Simulation summary

TaNaO3 [R3c, rhombohedral] was studied in the Bethe-Salpeter equation (on r²SCAN's bands), where its S1 exciton binding energy (BSE) equals 0.600 eV and its energy of the lowest singlet exciton relative to the lowest triplet equals 65.8 meV.
CsCl3 [R-3m, rhombohedral] was studied in the Bethe-Salpeter equation (on r²SCAN's bands), where its S1 exciton binding energy (BSE) equals 2.547 eV, its first bright exciton energy above S1 equals 1729 meV, its energy of the first non-dark singlet exciton relative to the lowest singlet equals 1684 meV and its energy of the lowest singlet exciton relative to the lowest triplet equals 632.0 meV.
Within the Bethe-Salpeter equation (on r²SCAN's bands), SnGeF4 [C2] is found to have a S1 exciton binding energy (BSE) of 0.777 eV, a first bright exciton energy above S1 of 0.000 meV, an energy of the first non-dark singlet exciton relative to the lowest singlet of 0.000 meV, a total oscillator strength f_tot of the first bright exciton of 4.54 per nm³, an oscillator strength of the first bright exciton along its strongest polarization direction of 13.6 per nm³ and an energy of the lowest singlet exciton relative to the lowest triplet of 1095.5 meV.
Within the Bethe-Salpeter equation (on r²SCAN's bands), SbOBr [Pnma, orthorhombic] is found to have a S1 exciton binding energy (BSE) of 0.509 eV, a first bright exciton energy above S1 of 0.000 meV, a total oscillator strength f_tot of the first bright exciton of 2.51 per nm³, an oscillator strength of the first bright exciton along its strongest polarization direction of 7.5 per nm³ and an energy of the lowest singlet exciton relative to the lowest triplet of 455.2 meV.